Computed values

Rb2LiIrI6 (P-3m1)
functional: r²SCAN
remark: doubtful
mh* (harmonic average over directions): 2.054 m0

Ga3BP4 (R3m, rhombohedral)
functional: r²SCAN
mh* (harmonic average over directions): 0.237 m0

Y2Sc3In2N7 (R3m, rhombohedral)
functional: r2SCAN+D3(BJ)
mh* (harmonic average over directions): 0.463 m0

TiSi2C3 (P6_3mc, hexagonal)
functional: r²SCAN
mh* (harmonic average over directions): 0.703 m0